Calculated properties

Within r²SCAN+rVV10, the reaction Si-O + NH3 → Si-NH2 + H-O of one molecule with one Si-O bond in MgSiO3 (amorphous) (at one 1.62 Å bond picked as typical, with the attacked Si bonded to 4 O, and the leaving O to 1 Si and 3 Mg at angles of 80°, 128° and 139° to the bond, in the product) (remark: a learned potential made the glass; other bonds change too) is found to have a Bader charge of the attacked Si of 3.20 e, a Bader charge of the leaving O of -1.42 e, a Bader charge of the molecule's N of -1.76 e and a Bader charge of the transferred H of 0.59 e.
Within HSE06 ΔSCF on r²SCAN geometries, an In atom (with a share of the trapped electrons; neighbours O at 2.15 and 2.26 Å; nearest metal Ga at 2.87 Å; 3.63 Å from the defect) at an O vacancy holding one H (charge -1; as H on metal; the missing O was bonded to 3 In; nearest metals In at 1.6 Å, In at 2.1 Å, Ga at 3.1 Å, In at 3.5 Å and In at 3.6 Å) in amorphous indium gallium oxide with an atomic In:Ga ratio of 1:1 (remark: not checked against measurements; a learned potential made the glass; it may ionize in a larger cell; metals trap two of the electrons, and in HSE06 such forms are almost never as stable as charge +1; without the cell's charged background, about 0.2 eV higher per unit of positive charge) is found to have a core-level In 3d binding-energy shift (relative to its element's mean in the defect-free film) of -0.90 eV.
Within r2SCAN meta-GGA, H interstitial in low-density amorphous InGaZnO4 (5.53 g/cm³) (charge +1, as a hydroxyl whose O is bonded to In at 2.18 Å, In at 2.30 Å, In at 2.35 Å, with the next O 2.0 Å from H) (remark: a learned potential made the glass; this method's wavenumbers just missed their lab check) is found to have a harmonic O-H stretch wavenumber of 3523 cm-1, a O-H bond length of 0.977 Å and a Bader charge of H of 0.60 e.
A Ga atom (bonded to 6 O; 3.55 Å from the defect) at interstitial H (charge -1; as H on metal; nearest metals Zn at 1.8 Å, In at 1.8 Å, Ga at 2.5 Å, Ga at 3.1 Å and In at 3.2 Å) in amorphous 2:2:1 indium-gallium-zinc oxide was studied in r2SCAN meta-GGA (remark: such values missed their lab check; a learned potential made the glass; usually not the lowest form at this charge), where its quadrupole coupling C_Q of ⁷¹Ga equals -22.7 MHz and its field-gradient asymmetry η equals 0.18.
Within DD-r²SCAN, Os_Si in beta-Si3N4 (net spin 0 μB at charge 0 and 1 μB at charge -1) is found to have a mass-weighted displacement ΔQ between the charge states (0/-1) of 2.09 amu^½ Å and a largest displacement of an atom between the charge states (0/-1) of 0.15 Å.
Within r²SCAN+rVV10, a free-standing (101) slab of tetragonal (P42/nmc) ZrO2 with 6 cation layers (indexed on a 3.6 × 3.6 × 5.2 Å cell, bare, doped with 1 Al for Zr and 1 interstitial H per 45 Å² cell, dopants in the outermost cation layer) (remark: this method missed its lab check; the doped film is only metastable with the dopants in the middle) is found to have a segregation energy from the film's middle (negative if favorable) of -1.584 eV per Al.
Within transition-state theory on r²SCAN+rVV10, one H2O molecule in SiO2 glass of ordinary density modelled by the bond-switching method (at one cell's bottleneck, centred 2.47 Å from the nearest atom of the undisturbed glass, closest contact H to O 1.75 Å) (remark: not checked against measurements; the glass is a bond-switching model; a lower path may be missing; uncertain by an order of magnitude or more; a real film may be far more permeable) is found to have a log10 of the permeability in mol/(m s Pa) (that cell's, dilute gas, 200 °C) of -14.9, a log10 of the permeability in mol/(m s Pa) (that cell's, dilute gas, 400 °C) of -14.9 and a log10 of the permeability in mol/(m s Pa) (that cell's, dilute gas, 900 °C) of -14.7.
MoOI* dissociation to MoI* + O* over the hexagonal MoSi2(10-11) surface with Si termination was studied in harmonic transition-state theory on RPBE//rev-vdW-DF2, where its log10 of the forward rate constant in s⁻¹ (200 °C) equals 10.5, its log10 of the forward rate constant in s⁻¹ (300 °C) equals 10.9, its log10 of the forward rate constant in s⁻¹ (400 °C) equals 11.2 and its log10 of the backward rate constant in s⁻¹ (300 °C, per site at unit coverages) equals 8.4.
Within scalar-relativistic r²SCAN, a two-atom system of uncharged S and Mo in free space (lowest electronic state found, relative to the separate atoms) (remark: not checked against measurements) is found to have an interaction energy (1.8 Å apart) of -1.805 eV and an interaction energy (2 Å apart) of -3.596 eV.
O_i diffusion in Al3Ru2 (I4/mmm) (in the fastest direction, within the (001) plane, under 1 bar of O2, as if the solution stayed dilute and no compound formed) was studied in PBEsol + harmonic transition-state theory on rescaled r²SCAN geometries and vibrations (remark: not checked against measurements; beyond the dilute limit, so only a formal value), where its log10 of the permeability in atoms/(m s) (100 °C) equals 29.4, its log10 of the permeability in atoms/(m s) (400 °C) equals 24.2 and its log10 of the permeability in atoms/(m s) (800 °C) equals 21.9.
The reaction MoO2Cl2 → MoO2Cl* + Cl* at a full inhibitor layer of (dimethylamino)trimethylsilane (bound by SiMe3(NMe2) → SiC5H14N* + ½ H2; 1.9 per nm²) on pristine Ru(0001) (1.57 nm² cell, gas at 10 Pa) was studied in transition-state theory on r²SCAN+rVV10 (remark: not checked against measurements; a lower path may exist; from a constrained structure, not a true saddle; the inhibitors move aside, over an unknown barrier; the rate leaves out the wait in a deeper state, so may be far too fast; the top may be a constrained point on the way into the layer; with estimated vibrations), where its log10 of the net rate per site in s⁻¹, ignoring competing reactions (250 °C) equals 4.2, its log10 of the net rate per site in s⁻¹, ignoring competing reactions (400 °C) equals 3.8 and its log10 of the net rate per site in s⁻¹, ignoring competing reactions (550 °C) equals 3.2.
Within PBE0-D3(BJ)//ωB97X-D3(BJ), gaseous V(OMe)4⁻ (triplet, anion of: tetramethoxovanadium) (remark: the singlet is spin-contaminated, so the true gap is probably about twice this) is found to have an electronic energy of the singlet relative to the triplet of 0.55 eV.
vacant O site near the boundary between SiO2 and GaN(1-100) (1.4 Å into the amorphous SiO2 from interface 2, at a site bonded to 2 Si) was studied in r2SCAN meta-GGA (remark: one site in one model; the same calculation in HSE06 missed its lab check), where its transition level above valence band of GaN (+2/0) equals 0.94 eV.
The (As_Ge + H_i) complex in Ge (in its lowest form at each charge) was studied in DD-r²SCAN, where its lowest principal value of the elastic dipole (positive if it expands the crystal) (charge 0) equals 1.8 eV, its middle principal value of the elastic dipole (positive if it expands the crystal) (charge 0) equals 1.8 eV and its highest principal value of the elastic dipole (positive if it expands the crystal) (charge 0) equals 5.7 eV.
Within rev-vdW-DF2, adsorbed CH2CCHCC on Al/Rh-terminated RhAl(110) is found to have a shortest bond from adsorbate C to surface Al of 1.99 Å, a shortest bond from adsorbate C to surface Rh of 2.11 Å, a longest C-C bond length within the adsorbate of 1.47 Å and a longest C-H bond length within the adsorbate of 1.10 Å.
a substrate-free Hf0.5Zr0.5O2 film 5 cation layers thick, cut parallel to the (111) plane of the monoclinic P21/c crystal (Hf and Zr in alternate planes, with 3 H2O taken up on each face per 49 Å² cell) was studied in r²SCAN+rVV10 (remark: this method missed its lab check), where its surface energy (mean of both faces, relative to the crystal and free H2O at 0 K) equals 0.12 J/m2 and its energy change from the bare film (per H2O taken up, negative if favorable) equals -1.554 eV.